* Sr2CaO3 (P-3m1), +0.5% biaxial strain in the (0001) plane: GGA-PBEsol average volume per atom 15.9 Å³/atom
* W2CuNi (Pmm2): SevenNet-l3i5 (machine-learned potential) average volume per atom 13.8 Å³/atom